Q: What does DFT (PBEsol) give for thortveitite-type magnesium pyroarsenate [C2/m, no. 12] (-3% biaxial strain parallel to (010))?
A: The computed E$_{gap}$ is 3.30 eV.

Q: What does HSE06 hybrid DFT give for Na$_{6}$VWO$_{8}$ [P2, no. 3]?
A: The computed E$_{gap}$ is 2.54 eV.

Task: estimate the DFT (PBEsol) result for MgCdSe$_{2}$ [P3m1, no. 156] (25% unlike-species pairs, P3m1 ordering).
Answer: computed E$_{gap}$ 1.07 eV

Q: What does GW (G₀W₀@LDA) give for rock-salt barium sulphide?
A: The computed E$_{gap}$ is 3.63 eV.
Experiment gives it a band gap of 3.78 eV.

Task: estimate the DFT (PBEsol) result for KLaHf$_{2}$O$_{6}$ [Amm2, no. 38].
Answer: computed E$_{gap}$ 3.48 eV

Task: estimate the GLLB-SC result for Zn$_{8}$S$_{2}$Se$_{3}$Te$_{3}$ [Pm, no. 6].
Answer: computed E$_{gap}$ 1.06 eV

Task: estimate the DFT-LDA result for rubidium lead trichloride [Pm$\bar{3}$m, no. 221] (external pressure of 2 GPa).
Answer: computed E$_{gap}$ 1.12 eV

Q: What does WC give for MgZnSe2 [P4/mmm] (+6.75% shear strain between [110] and [001])?
A: The computed E$_{gap}$ is 0.00 eV.

Q: What does PBE0 give for SiGe$_{7}$ [P3m1, no. 156] (-1.5% uniaxial strain parallel to [0001])?
A: The computed E$_{gap}$ is 1.25 eV.

Q: What does HSE06 hybrid DFT give for a 2D sheet of GeBi$_{2}$Se$_{4}$?
A: The computed E$_{gap}$ is 0.34 eV.

Q: What does HSE06@PBE give for strontium indium sulfide [Cccm, no. 66]?
A: The computed E$_{gap}$ is 3.08 eV.

Task: estimate the PBE0@PBE result for GaBiO$_{4}$ [P3$_{1}$21, no. 152].
Answer: computed E$_{gap}$ 3.11 eV

Task: estimate the HSE06@PBE result for Cd$_{3}$ZnSe$_{4}$ [Pm, no. 6].
Answer: computed E$_{gap}$ 1.48 eV

Q: What does GFN1-xTB (tight binding) give for Si5GeN8 [Cc]?
A: The computed E$_{gap}$ is 4.06 eV.

Q: What does PBE+D3(BJ) give for W$_{2}$S$_{3}$Se [P$\bar{6}$m2, no. 187] (15% unlike-species pairs, P$\bar{6}$m2 ordering)?
A: The computed E$_{gap}$ is 0.90 eV.

Task: estimate the DFT-LDA result for zinc-blende AlAs [F-43m] (at 3 GPa).
Answer: computed E$_{gap}$ 1.24 eV
As measured, AlAs (F-43m) at ambient pressure has a band gap of 2.17 eV (indirect, approximate).